First-principles data

With PBEsol, we obtain for Na$_8$Mo$_2$N$_4$SO$_3$ (space group P1) (remark: doubtful) a hole mass (harmonic mean over directions) of 6.668 m_e.
Calculations on Mg$_2$Ga$_2$S$_2$Se$_3$ (space group P$\bar{3}$m1) with rVV10 yield a hole mass (harmonic mean over directions) of 0.419 m_e, a shear modulus (Hill average) of 21.91 GPa, a Young's modulus (Hill average) of 55.82 GPa, an elastic constant C11 of 93.73 GPa and an elastic constant C12 of 33.42 GPa.
Calculations on PdSeI$_2$ (space group P$\bar{1}$) with SCAN+rVV10 (remark: doubtful: the gap is so narrow that the bands may be inverted) yield a hole mass (harmonic mean over directions) of 0.636 m_e.
Calculations on Ba$_3$MoO$_6$ (space group C2/m) with PBEsol yield a hole mass (harmonic mean over directions) of 1.773 m_e, a shear modulus (Hill average) of 21.70 GPa, a Young's modulus (Hill average) of 60.64 GPa, a Poisson's ratio (Hill average) of 0.397 and a longitudinal speed of sound in a polycrystal of 4.570 km/s.
With TPSS, we obtain for Ca$_3$MgNb$_2$N$_6$ (space group P1) a hole mass (harmonic mean over directions) of 0.655 m_e and an energy of mixing from Ca2NbN3 and Mg2NbN3 in the C2/c structure of 25.39 meV/atom.
Calculations on Fr$_3$CuAg$_2$Sb$_2$ (space group C2/m) with N12 yield a hole mass (harmonic mean over directions) of 0.646 m_e, a shear modulus (Hill average) of 6.68 GPa, a Young's modulus (Hill average) of 17.52 GPa, a Poisson's ratio (Hill average) of 0.311, a longitudinal speed of sound in a polycrystal of 1.918 km/s and a transverse speed of sound in a polycrystal of 1.005 km/s.
With r2SCAN, we obtain for NaLiC$_2$N$_2$ (space group Pmc2$_1$) (remark: doubtful) a hole mass (harmonic mean over directions) of 7.588 m_e.
Calculations on BaMgSeSO$_8$ (space group R3) with PBEsol yield a hole mass (harmonic mean over directions) of 2.682 m_e, a shear modulus (Hill average) of 32.55 GPa, a Young's modulus (Hill average) of 80.96 GPa, a highest zone-centre vibration of the computed cell of 1084 cm⁻¹, an energy of mixing from BaMgS2O8 and BaMgSe2O8 in the R-3 structure of 4.295 meV/atom and a Poisson's ratio (Hill average) of 0.244.